Formula	Space group	Case	Functional	Result
Ti3PtSi4	Pm, No. 6	-4.5% strain along [001], no Poisson relaxation	DFT (r2SCAN)	mean NN distance 2.451 angstrom; shortest center-to-vertex distance in the Ti coordination polyhedron 2.475 angstrom; first-shell Ti bond distance (max.) 2.703 angstrom
NbTi2Si6	C222, No. 21	+1.5% strain along [010], no Poisson relaxation	DFT (PBE)	mean NN distance 2.579 angstrom; shortest center-to-vertex distance in the Si coordination polyhedron 2.552 angstrom; first-shell Si bond distance (max.) 3.316 angstrom
HfTi5N6	P-6m2, No. 187	lattice fixed to that of HfZr5N6	DFT (PBE)	mean NN distance 2.281 angstrom; average Ti-site bond length (6 nearest neighbors) 2.284 angstrom
SrHfO3	Pm-3m, No. 221	lattice fixed to that of SrRuO3	DFT (PBEsol)	mean NN distance 2.117 angstrom; average Hf-site bond length (6 nearest neighbors) 1.955 angstrom
MgSnO3	C2/m, No. 12	lattice fixed to that of CdSnO3	DFT (PBEsol)	mean NN distance 2.052 angstrom; average Mg-site bond length (4 nearest neighbors) 2.058 angstrom
ordered Ta0.5Nb0.5Si	R-3m, No. 166	lattice fixed to that of TaMoSi2	DFT (r2SCAN)	mean NN distance 2.530 angstrom; average Nb-site bond length (6 nearest neighbors) 2.532 angstrom
As3In2GaSe6Te3	-	sheet	DFT (PBEsol)	mean NN distance 2.681 angstrom; thickness between the outermost atoms 6.389 angstrom; lattice constant a 6.737 angstrom; average As-site bond length (6 nearest neighbors) 2.785 angstrom
GeSi5N8	I-4	+1.6% biaxial strain in the (001) plane, other dimensions held	DFT (PBEsol)	mean NN distance 1.768 angstrom; shortest center-to-vertex distance in the Si coordination polyhedron 1.751 angstrom; first-shell Si bond distance (max.) 1.780 angstrom